DFT results

PBEsol+U predicts that CaMg6Lu (space group P-6m2) (remark: without LO-TO splitting) has a highest phonon wavenumber at q = 0 (without LO–TO splitting) of 244 cm-1. MACE-MPA-0 (machine-learned potential) gives La2Rh4PdBi3 (space group P-4m2) (remark: without LO-TO splitting) a highest phonon wavenumber at q = 0 (without LO–TO splitting) of 183 cm-1.